Simulation summary

[r²SCAN with the RPA's correction] YPd (Pm-3m), neutral Pd vacancy: V_Pd formation energy (RPA-corrected) = 2.03 eV
[r²SCAN with the RPA's correction] Pd2Nb (I4/mmm, No. 139), neutral V_Pd defect: V_Pd formation energy (RPA-corrected) = 2.58 eV
[r²SCAN with the RPA's correction] Pd2Mo (Immm, No. 71), neutral V_Pd defect: V_Pd formation energy (RPA-corrected) = 2.57 eV